Simulation summary

crystal	space group	system	method	remark	result
SrGeTeO6	P312	interstitial O	HSE06	-	charge-state transition level (0/1+) referenced to the VBM 1.80 eV; charge-state transition level (0/1+) under the CBM 3.33 eV; charge-state transition level (2-/0) referenced to the VBM 4.33 eV; charge-state transition level (2-/0) under the CBM 0.80 eV
CuPt-ordered Ga$_{0.5}$Al$_{0.5}$As	-	Mg$_{Ga}$ defect	r2SCAN with HSE06 band edges	-	charge-state transition level (1-/0) referenced to the VBM 0.04 eV; charge-state transition level (1-/0) under the CBM 1.67 eV
trigonal DyLi$_3$Sb$_2$	P-3m1, trigonal	Te$_{Sb}$ defect	HSE06	4f levels left out	charge-state transition level (0/1+) referenced to the VBM 0.12 eV; charge-state transition level (0/1+) under the CBM 0.00 eV
triclinic Bi$_7$Nb$_3$O$_{18}$	P1, triclinic	Nb$_{i}$ defect	HSE06	-	charge-state transition level (1+/5+) referenced to the VBM 2.90 eV; charge-state transition level (1+/5+) under the CBM 0.35 eV
post-titanite CaGe$_2$O$_5$	-	Al$_{Ge}$ defect, site 4e at 0 0 0.25	r2SCAN with HSE06 band edges	further charges may be stable	charge-state transition level (1-/0) referenced to the VBM 1.35 eV; charge-state transition level (1-/0) under the CBM 3.53 eV
monoclinic Hf$_3$N$_2$O$_3$	Cm, monoclinic	N$_{i}$ defect	HSE06	-	charge-state transition level (1-/0) referenced to the VBM 1.86 eV; charge-state transition level (1-/0) under the CBM 2.56 eV; charge-state transition level (3-/1-) referenced to the VBM 2.62 eV; charge-state transition level (3-/1-) under the CBM 1.81 eV
orthorhombic BaFO$_2$Sb	Cmcm, orthorhombic	V$_{F}$ defect	HSE06	-	charge-state transition level (0/1+) referenced to the VBM 3.01 eV; charge-state transition level (0/1+) under the CBM 0.99 eV; charge-state transition level (1-/0) referenced to the VBM 3.70 eV; charge-state transition level (1-/0) under the CBM 0.30 eV
orthorhombic CaO$_6$Pt$_3$	Cmmm, orthorhombic	Cl$_{O}$ defect, site 8p at 0.21 0.37 0	DD-RSH-CAM	-	charge-state transition level (0/1+) referenced to the VBM 0.63 eV; charge-state transition level (0/1+) under the CBM 0.60 eV
triclinic Li$_2$O$_7$W$_2$	P-1, triclinic	Mg$_{Li}$ defect, site 2i at 0.14 0.5 0.77	r2SCAN with HSE06 band edges	further charges may be stable	charge-state transition level (0/1+) referenced to the VBM 3.71 eV; charge-state transition level (0/1+) under the CBM 1.40 eV
monoclinic ordered Ga$_{0.25}$Al$_{0.75}$N	Cm, monoclinic	Si$_{Ga}$ defect	r2SCAN with HSE06 band edges	-	charge-state transition level (0/1+) referenced to the VBM 4.84 eV; charge-state transition level (0/1+) under the CBM 0.05 eV
cubic InN	-	Sn$_{In}$ defect	HSE06	further charges may be stable	charge-state transition level (0/1+) referenced to the VBM 0.47 eV; charge-state transition level (0/1+) under the CBM 0.00 eV
hexagonal CdS	P6$_3$mc, hexagonal	S$_{Cd}$ defect, site 2b at 1/3 2/3 0.17	DD-RSH-CAM	-	charge-state transition level (1+/2+) referenced to the VBM 0.72 eV; charge-state transition level (1+/2+) under the CBM 2.03 eV; charge-state transition level (0/1+) referenced to the VBM 1.31 eV; charge-state transition level (0/1+) under the CBM 1.44 eV; charge-state transition level (1-/0) referenced to the VBM 2.28 eV; charge-state transition level (1-/0) under the CBM 0.47 eV